Computed values

crystal  system  theory  remark  result
amorphous Ga2O3  O atom (neighbours Ga at 1.85 Å (which has 4 O), Ga at 1.85 Å (4 O), Ga at 2.05 Å (4 O); 2.84 Å from the defect) at an O vacancy (charge +1; the missing O was bonded to 3 Ga; nearest metals Ga at 1.8 Å, Ga at 1.9 Å, Ga at 2.6 Å, Ga at 3.1 Å and Ga at 3.5 Å)  r²SCAN  not checked against measurements; a learned potential made the glass; this form is never the stable one in HSE06  isotropic ¹⁷O hyperfine coupling -90.0 MHz; principal ¹⁷O hyperfine value (smallest in size) -80.0 MHz; principal ¹⁷O hyperfine value (middle in size) -80.0 MHz; principal ¹⁷O hyperfine value (largest in size) -111 MHz
I2 adsorbate on the silicon-terminated (112) face of tetragonal-phase WSi2  -  detailed balance with unit sticking on optB88-vdW//rev-vdW-DF2  the same calculation in rev-vdW-DF2 missed its lab check on binding energies; some starts fell apart, so it may be short-lived  log10 of the desorption rate constant in s⁻¹ (200 °C) 2.5; log10 of the desorption rate constant in s⁻¹ (300 °C) 4.7; log10 of the desorption rate constant in s⁻¹ (400 °C) 6.2
α-cristobalite SiO2(101) with 4.9 single silanols per nm²  C atom (in C4H12NOSi; bonded to 3 H and Si) of the adsorbed product of the step O-SiMe2(NMe2)* + N2O → O-SiMe(NMe2)(OMe)* + N2 (earlier: SiMe2(NMe2)2 binds at O-H and loses NMe2 as HNMe2), coverage 0.61 per nm²  HSE06 ΔSCF on r2SCAN+rVV10 geometries  its lab check passed, but had no case like this; the product may have lower forms  core-level C 1s binding energy (from the vacuum level of the adsorbate-free surface, calibrated to one measured line) 290.42 eV
a-WO3 with 4.1 OH/nm² (W native oxide model)  (cyclopentadienyl)tris(dimethylamido)hafnium adsorbed, 1.46 nm² of surface per supercell  r2SCAN+rVV10  not checked against measurements; one patch of a glass that a learned potential made  molecular adsorption energy (negative if bound) -1.79 eV
6-atom Pt cluster on the Ag(111) surface  most favorable adsorption geometry found, cluster unreacted with the surface  RPBE  the same calculation in r2SCAN+rVV10 missed its lab check; a larger cell may hold a lower, longer shape; rests on an intact structure that is metastable against reacting with the surface; the program warned about an electronic state  energy to detach one atom as an isolated adatom 1.45 eV
formation of the NH3⁺/Pt(CO)2⁻ ion pair in electron collisions with free Pt(CO)2(NH3) molecules  -  PBE0-D3(BJ)//ωB97X-D3(BJ)  not checked against measurements  thermochemical threshold energy at 0 K 9.47 eV
gaseous GaMe2(nPr)⁺  doublet, cation of: dimethyl(propyl)gallium  ωB97X-D3(BJ)  -  zero-point energy 4.470 eV
aqueous cleavage of the Si-O bond of Si(OH)3-OAl(OH)3⁻ (a cluster model of a silicate of Al) by water (helped by H3PO4)  3 additional explicit water molecules, 1 M etchant, associative mechanism  ωB97M-V/SMD//B3LYP-D4  this method missed its lab check; the metal has fewer neighbors than in many solids, so may react far more easily than its film; the metal may hold too few waters; forms with a further bridge, which can be much lower, were left out  Gibbs energy barrier at 25 °C (largest rise from the reactants or any minimum reached first) 72.6 kJ/mol; log10 of the Eyring rate per bond in s⁻¹ (25 °C, 1 mol/L of etchant) 0.1
an O vacancy near the interface of SiO2 on Si3N4  0.2 Å into the amorphous SiO2 from interface 2, at a site bonded to 2 Si  r²SCAN  one site in one model; one charge is only metastable; the defect moves or rebonds away from this site; the same calculation in HSE06 missed its lab check  transition level above valence band of amorphous Si3N4 (+2/+1) -0.21 eV; transition level above valence band of amorphous Si3N4 (+2/0) -0.41 eV; transition level above valence band of amorphous Si3N4 (+1/0) -0.60 eV
Mo(110) (clean surface)  trimethylamine adsorbed, 1.12 nm² of surface per supercell  r2SCAN+rVV10  -  shortest distance from the molecule's N to the surface's Mo 2.40 Å; net Bader charge of the adsorbed molecule -0.03 e
Ru(0001), with a quarter layer of O in hcp hollows (2×2)  surface Ru atom (bonded to O and 9 Ru, and to Ga of the adsorbate; 1.1 Å below the adsorbate-free surface's top heavy atom; one of 3 alike) beside reacted GaEt3 (split into C4H10Ga (on Ru) and C2H5 (on Ru)), coverage 0.99 per nm²  r2SCAN on r2SCAN+rVV10 geometries  other products may be lower  Bader charge of Ru (ground state) 0.18 e; Bader charge of Ru (with the core hole, counting its charge) -0.12 e; range of the initial-state Ru 3d5/2 shifts over the like atoms (highest less lowest) 0.19 eV
a-InGaZnO4 model prepared by cooling at 3 K/ps  O atom (bonded to 1 In and 2 Ga; to 2 In and 1 Ga without the defect; 2.91 Å from the defect) at interstitial H (charge -1; as a hydroxyl; nearest metals Ga at 2.2 Å, In at 2.5 Å, Zn at 2.6 Å, Ga at 2.7 Å and Ga at 2.8 Å)  HSE06 on r2SCAN geometries  such values missed their lab check; a learned potential made the glass; it may ionize in a larger cell; metals trap two of the electrons, and in HSE06 such forms are almost never as stable as charge +1; includes a lasting rearrangement of the glass  quadrupole coupling C_Q of ¹⁷O 5.47 MHz